{"formula": "gaseous BMe(NEtMe)", "case": "name: (ethylmethylamido)(methyl)boron", "xc": "binary-encounter-Bethe (BEB) theory on Hartree-Fock orbitals with an ωB97M-V threshold", "remark": "not checked against measurements", "σ_ion (total, electron impact, 50 eV) [Å²]": 14.3, "σ_ion (total, electron impact, 70 eV) [Å²]": 15.1, "σ_ion (total, electron impact, 100 eV) [Å²]": 14.7, "σ_ion (total, electron impact, 200 eV) [Å²]": 11.6, "σ_ion (total, electron impact, 500 eV) [Å²]": 6.79, "σ_ion (total, electron impact, 1000 eV) [Å²]": 4.11}